According to HSE06-D3(BJ)//r2SCAN+rVV10 with a ωB97M-V cluster correction, the reaction O-H* + Ti(C5Me5)(OMe)3 → O-Ti(OMe)3* + C5Me5H (first ligand exchange) on hydroxylated α-cristobalite SiO2(101) (single silanols, 4.9 OH/nm²) (simulation box cross-sectional area: 1.63 nm2) (remark: r2SCAN+rVV10 missed its lab check on barriers) has an activation barrier (from the adsorbed state) of 1.46 eV, a transition-state energy (relative to the separated reactants) of 0.12 eV and a reverse barrier (from the adsorbed products) of 0.96 eV.
According to HSE06-D3(BJ)//r2SCAN+rVV10 with a CCSD(T) cluster correction, the etch step (*Si)2(*SiI)SiI + NH3(g) → (*Si)2(*SiI)Si(NH2) + HI(g) (NH3 replacing I) on dimerized Si(100)-(2×1) with one terminal Si-I bond per dimer atom (simulation box with 1.18 nm² in-plane area) (remark: r2SCAN+rVV10 missed its lab check on barriers; a higher saddle may lie on the way; includes the strain of a crowded layer) has an activation barrier (from the adsorbed state) of 0.80 eV, a transition-state energy (relative to the separated reactants) of 0.67 eV and a reverse barrier (from an intermediate) of 0.74 eV.
According to HSE06-D3(BJ)//r2SCAN+rVV10, the etch step (*N)2(*NH)SiH + HCl(g) → (*N)2(*NH)SiCl + H2(g) (HCl replacing H) on β-Si3N4(0001) with 6.0 Si-H and 6.0 NH per nm² (simulation box with 1.50 nm² in-plane area) (remark: r2SCAN+rVV10 missed its lab check on barriers) has an activation barrier (from the adsorbed state) of 1.51 eV, a transition-state energy (relative to the separated reactants) of 1.15 eV and a reverse barrier (from the adsorbed products) of 2.18 eV.
At the HSE06-D3(BJ)//r2SCAN+rVV10 level, the etch step (*Ge)3Ge(CH3) + H2O(g) → (*Ge)2Ge(CH3)(OH) + *GeH (H2O breaking the Ge-Ge back bond) on H-Ge(111) surface with each top Ge atom singly terminated (simulation box with 1.25 nm² in-plane area) (remark: r2SCAN+rVV10 missed its lab check on barriers) shows an activation barrier (from the adsorbed state) of 2.28 eV, a transition-state energy (relative to the separated reactants) of 2.16 eV, a reverse barrier of 1.03 eV and an overall barrier (largest rise from any state to a later one) of 2.28 eV.
According to HSE06-D3(BJ)//r2SCAN+rVV10 with a ωB97M-V cluster correction, the reaction F* + H* → HF(g) (recombinative desorption) at facing atoms of two dimer rows (Ge-F and Ge-H) on otherwise saturated H/Si(001)-(2×1) surface (simulation box cross-sectional area: 2.36 nm2) (remark: r2SCAN+rVV10 missed its lab check on barriers; a state with two lone dangling bonds may have a lower, spin-polarized form) has an activation barrier of 2.36 eV and a reverse barrier (from the adsorbed products) of 0.34 eV.